Calculations on WS2 with 5% MoS2, doped with 10^20.46 cm⁻³ Nb, grown at 960 °C with anion share 0.85 with HSE06 defect energies with mass action yield a log10 of the free hole concentration p in cm⁻³ of 20.46 and a supersaturation expressed as a chemical potential difference of -0.0782 eV.
With HSE06 (33% exact exchange in cubic BN) defect energies in mass action, we obtain for BAs doped to 10^19.2 cm⁻³ with beryllium, grown at 825 °C in 10^−3.5 bar of hydrogen with the anion chemical potential a fraction 1 of the way from the anion-poor to the anion-rich limit, and subsequently annealed at 575 °C a log10 of the free hole concentration p in cm⁻³ of 19.20 and a supersaturation expressed as a chemical potential difference of 0.197 eV.
With our DFT code (r2SCAN), we obtain for Ga-doped Ge (10^19.85 cm⁻³) grown at 900 °C a log10 of the free hole concentration p in cm⁻³ of 19.85 and a supersaturation expressed as a chemical potential difference of -0.778 eV.
With VASP (PBEsol with hybrid band edges), we obtain for (GaAs)_(1−x)(AlAs)_x with x = 30% (Be doping 10^19.75 cm⁻³, Te co-doping 10^19.45 cm⁻³, growth temp. 900 °C, anion share 0.6) a log10 of the free hole concentration p in cm⁻³ of 19.33, a common logarithm of the solubility per cubic centimeter of 20.21 and a supersaturation expressed as a chemical potential difference of -0.189 eV.
Calculations on Mg-doped CuScO₂ (10^19 cm⁻³) grown at 780 °C with an anion share of 0.75 and a Cu share of 1 with HSE06 defect energies in mass-action equilibrium yield a log10 of the free hole concentration p in cm⁻³ of 18.21 and a supersaturation expressed as a chemical potential difference of -0.180 eV.
Calculations on CuBr-based alloy (CuI fraction: 30%, dopant: Li, doping level: 10^15/cm³, growth temp.: 290 °C, anion share: 1) with VASP (PBEsol with hybrid band edges) yield a log10 of the free hole concentration p in cm⁻³ of 17.69 and a log10 of the compensating charge concentration in cm⁻³ of 18.69.
Calculations on a GaP–InP alloy (47% InP) with magnesium and tellurium doping levels of 10^18.8 and 10^18.6 cm⁻³, respectively, grown at 1000 °C (anion share 0.77, hydrogen pressure 10^−4 bar) and post-annealed at 600 °C with our DFT code (r2SCAN) yield a log10 of the free hole concentration p in cm⁻³ of 18.37, a common logarithm of the solubility per cubic centimeter of 19.44 and a supersaturation expressed as a chemical potential difference of -0.147 eV.
Calculations on germanium grown at 610 °C under a hydrogen partial pressure of 10^0 bar with gallium and tin concentrations of 10^19.4 and 10^20 cm⁻³ respectively with our DFT code (r2SCAN) yield a log10 of the free hole concentration p in cm⁻³ of 19.40 and an EA − EV of 0.00847 eV.
With HSE (33% exact exchange) defect energies in mass action, we obtain for GaSb with 12% AlSb, doped with 10^18.85 cm⁻³ Zn, grown at 550 °C with anion share 0 a log10 of the free hole concentration p in cm⁻³ of 18.85, a log10 of the compensating charge concentration in cm⁻³ of 12.68, a common logarithm of the solubility per cubic centimeter of 19.73 and a supersaturation expressed as a chemical potential difference of -0.318 eV.
With VASP (PBEsol with hybrid band edges), we obtain for a crystal of AlSb grown at anion share 0.6 and a temperature of 700 °C, with zinc doping of 10^20.7 per cm³ a log10 of the free hole concentration p in cm⁻³ of 19.77, an EA − EV of 0.0335 eV and a supersaturation expressed as a chemical potential difference of 0.200 eV.
With VASP (PBEsol with hybrid band edges), we obtain for Si with 18% Ge, doped with 10^19.35 cm⁻³ Ga, grown at 800 °C a log10 of the free hole concentration p in cm⁻³ of 19.35, a common logarithm of the solubility per cubic centimeter of 19.54 and a supersaturation expressed as a chemical potential difference of -0.0825 eV.
Calculations on 550 °C-annealed GaAs with a GaP content of 50% and zinc doping of 10^17.45 cm⁻³ (growth conditions: 550 °C, anion share 1, 10^−1 bar hydrogen) with our DFT code (r2SCAN) yield a log10 of the free hole concentration p in cm⁻³ of 17.40, a log10 of the compensating charge concentration in cm⁻³ of 13.84, a common logarithm of the solubility per cubic centimeter of 19.02 and a supersaturation expressed as a chemical potential difference of -0.515 eV.